Q: What does r²SCAN+U give for BaF12K2V3 (C2/m, No. 12)?
A: The total magnetic moment per atom is 0.4 μB per atom.

Q: What does r²SCAN+rVV10 give for Am2Cl8Cs5IS4 (Immm, No. 71)?
A: The total magnetic moment per atom is 0.0 μB per atom.

Task: estimate the r2SCAN meta-GGA result for CoPaRbS3 (Cmcm, No. 63).
Answer: total magnetic moment per atom 0.2 μB per atom

Task: estimate the r2SCAN meta-GGA result for Ba3SrZn (P21/m).
Answer: total magnetic moment per atom 0.0 μB per atom